CaAuGa (space group Pnma) (+3.6% shear strain between [001] and [100]) was studied in DFT (r2SCAN), where its mean distance to the nearest neighbour equals 2.780 Å, its shortest distance from Ca to its first shell of neighbours equals 3.042 Å and its longest distance from Ca to its first shell of neighbours equals 3.834 Å.
Within PET-OMat-S (machine-learned potential), NaAgBaCoV2O8 (space group P3m1) (remark: without LO-TO splitting) is found to have a top optical phonon of 861 cm-1.